Q: What does SevenNet-l3i5 (machine-learned potential) give for Mn2GeSe4 in I-42m (remark: doubtful: it relaxed to a cell whose proportions differ from the given one's by over 8%; without LO-TO splitting)?
A: The highest phonon wavenumber at q = 0 (without LO–TO splitting) is 258 cm-1.